Calculated properties

Calculations on melt-quenched amorphous Ge0.3As0.15Sb0.24Se0.31 with r2SCAN+rVV10 (remark: a learned potential made the glass) yield a density of 5.164 g/cm³, a Young's modulus of 31.1 GPa, a mean coordination of 3.07, a mean bond length of 2.567 Å and a formation energy of -0.0224 eV/atom.
With r2SCAN with HSE06's shift, we obtain for melt-quenched amorphous Hf0.58Sr0.31Ta0.11O1.745 (remark: a learned potential made the glass) a calculated Tauc gap of 5.47 eV and a refractive index at 633 nm of 1.977.
Calculations on melt-quenched amorphous Ge0.28Si0.2Te0.3Se0.22 with r2SCAN with HSE06's shift (remark: a learned potential made the glass; this method failed a lab check: Tauc gap, between like materials) yield a calculated Tauc gap of 0.966 eV.
Calculations on melt-quenched amorphous Si–Se (50 at.% Si and 50 at.% Se) with DFT (r2SCAN) (remark: a learned potential made the glass) yield a static dielectric constant of 8.25.
With r2SCAN with HSE06's shift, we obtain for melt-quenched amorphous Ge0.05As0.24Sb0.05Se0.66 (remark: a learned potential made the glass) a refractive index at 1550 nm of 2.771.
With r2SCAN with HSE06's shift, we obtain for melt-quenched amorphous Al0.69Ge0.14Si0.09B0.08O1.615 (remark: a learned potential made the glass) a calculated Tauc gap of 5.13 eV and a refractive index at 633 nm of 1.677.
Calculations on melt-quenched amorphous In0.95Al0.05O1.5 with r2SCAN with HSE06's shift (remark: a learned potential made the glass) yield a refractive index at 633 nm of 2.140.
Calculations on melt-quenched amorphous Ge0.17As0.06Te0.2Se0.57 with r2SCAN+rVV10 (remark: a learned potential made the glass) yield a density of 4.533 g/cm³, a Young's modulus of 14.9 GPa, a mean coordination of 2.41, a mean bond length of 2.457 Å and a formation energy of -0.0788 eV/atom.
With r2SCAN+rVV10, we obtain for melt-quenched amorphous Ge0.3As0.27Te0.43 (remark: a learned potential made the glass) a density of 5.275 g/cm³, a Young's modulus of 25.8 GPa, a mean coordination of 2.89, a mean bond length of 2.599 Å and a formation energy of 0.0726 eV/atom.
Calculations on amorphous Zr50Hf38La12 oxide with r2SCAN+rVV10 (remark: a learned potential made the glass) yield a density of 6.988 g/cm³, a Young's modulus of 131 GPa, a mean coordination of the cations of 6.48, a mean bond length of 2.168 Å and a formation energy of -3.71 eV/atom.
Calculations on amorphous As39Ge9Se52 with r2SCAN+rVV10 (remark: a learned potential made the glass) yield a density of 4.429 g/cm³, a Young's modulus of 17.5 GPa, a mean coordination of 2.57, a mean bond length of 2.430 Å and a formation energy of -0.0583 eV/atom.
With r2SCAN with HSE06's shift, we obtain for melt-quenched amorphous Si-H-N-C (26 at.% H, 11 at.% N and 10 at.% C, balance Si, 2.254 g/cc) (remark: a learned potential made the glass; this method failed a lab check: refractive index) a refractive index at 633 nm of 3.056.
Calculations on amorphous Ge11Se79Te10 with r2SCAN+rVV10 (remark: a learned potential made the glass) yield a density of 4.398 g/cm³, a Young's modulus of 12.6 GPa, a mean coordination of 2.25, a mean bond length of 2.415 Å and a formation energy of -0.00551 eV/atom.
With r2SCAN with HSE06's shift, we obtain for melt-quenched amorphous Ga0.27Ge0.16Te0.41Se0.16 (remark: a learned potential made the glass; this method failed a lab check: Tauc gap, between like materials) a calculated Tauc gap of 0.974 eV.
Calculations on melt-quenched amorphous Ge0.31Se0.15S0.54 with r2SCAN+rVV10 (remark: a learned potential made the glass) yield a density of 3.023 g/cm³, a Young's modulus of 16.1 GPa, a mean coordination of 2.61, a mean bond length of 2.259 Å and a formation energy of -0.249 eV/atom.
Calculations on amorphous Ge31Ga15Se54 with hybrid DFT (HSE06) (remark: a learned potential made the glass) yield a calculated gap without tail states of 2.12 eV.
Calculations on melt-quenched amorphous ZrYHfOxNy (Zr:Y:Hf = 64:20:16, O:N = 50:50) with r2SCAN+rVV10 (remark: a learned potential made the glass) yield a density of 6.140 g/cm³, a Young's modulus of 135 GPa, a mean coordination of the cations of 5.78, a mean bond length of 2.187 Å and a formation energy of -2.67 eV/atom.
With r2SCAN+D3, we obtain for amorphous Ge20Te80 (remark: a learned potential made the glass) a formation energy of 0.0711 eV/atom.
Calculations on amorphous Zr43Al37Hf20 oxide with r2SCAN with HSE06's shift (remark: a learned potential made the glass) yield a calculated Tauc gap of 5.42 eV and a refractive index at 633 nm of 2.010.
With r2SCAN with HSE06's shift, we obtain for melt-quenched amorphous Zr0.62La0.22Ti0.16O1.89 (remark: a learned potential made the glass) a calculated Tauc gap of 4.56 eV and a refractive index at 633 nm of 2.180.
Calculations on melt-quenched amorphous Sn0.56In0.34Si0.1O1.83 with r2SCAN+rVV10 (remark: a learned potential made the glass) yield a density of 6.336 g/cm³, a Young's modulus of 121 GPa, a mean coordination of the cations of 5.72, a mean bond length of 2.074 Å and a formation energy of -1.89 eV/atom.
Calculations on melt-quenched amorphous Si0.42Sb0.05Te0.45S0.08 with r2SCAN with HSE06's shift (remark: a learned potential made the glass) yield a refractive index at 1550 nm of 3.056.
Calculations on melt-quenched amorphous Hf0.77Al0.23O1.885 with r2SCAN+rVV10 (remark: a learned potential made the glass) yield a density of 8.328 g/cm³, a Young's modulus of 153 GPa, a mean coordination of the cations of 6.08, a mean bond length of 2.064 Å and a formation energy of -3.61 eV/atom.
With r2SCAN with HSE06's shift, we obtain for melt-quenched amorphous Nb0.59Ti0.41O2.295 (remark: a learned potential made the glass) a calculated Tauc gap of 4.13 eV and a refractive index at 633 nm of 2.277.
With r2SCAN+rVV10, we obtain for melt-quenched amorphous Si0.31Te0.69 (remark: a learned potential made the glass) a density of 4.454 g/cm³, a Young's modulus of 16.8 GPa, a mean coordination of 2.67, a mean bond length of 2.559 Å and a formation energy of 0.0236 eV/atom.
Calculations on melt-quenched amorphous As0.4Te0.29Se0.31 with DFT (r2SCAN) (remark: a learned potential made the glass) yield a static dielectric constant of 18.8.
With r2SCAN+rVV10, we obtain for melt-quenched amorphous Ga0.28Sb0.27Te0.39Se0.06 (remark: a learned potential made the glass) a density of 5.600 g/cm³, a Young's modulus of 32.7 GPa, a mean coordination of 3.15, a mean bond length of 2.716 Å and a formation energy of -0.181 eV/atom.
Calculations on amorphous Ta48Al27Hf25 oxide with DFT (r2SCAN) (remark: a learned potential made the glass) yield a static dielectric constant of 15.5.
Calculations on melt-quenched amorphous Sn0.06Ge0.21Se0.28S0.45 with r2SCAN+rVV10 (remark: a learned potential made the glass) yield a density of 3.357 g/cm³, a Young's modulus of 15.3 GPa, a mean coordination of 2.56, a mean bond length of 2.313 Å and a formation energy of -0.207 eV/atom.
Calculations on melt-quenched amorphous Ta0.69Hf0.2Si0.11O2.345 with r2SCAN with HSE06's shift (remark: a learned potential made the glass) yield a calculated Tauc gap of 4.75 eV and a refractive index at 633 nm of 2.050.
With r2SCAN+rVV10, we obtain for melt-quenched amorphous AlSiBOxNy (Al:Si:B = 37:33:30, O:N = 79:21) (remark: a learned potential made the glass) a density of 2.491 g/cm³, a Young's modulus of 100 GPa, a mean coordination of the cations of 3.82, a mean bond length of 1.661 Å and a formation energy of -2.46 eV/atom.
With r2SCAN with HSE06's shift, we obtain for amorphous Ti43Ta38La19 oxide (remark: a learned potential made the glass) a calculated Tauc gap of 4.35 eV and a refractive index at 633 nm of 2.205.